| Compound | Space group | Theory | Computed band gap E$_g$ [eV] |
|---|---|---|---|
| CuMg$_{31}$O$_{32}$ | Pm$\bar{3}$m | DFT-HSE06 | 3.35 |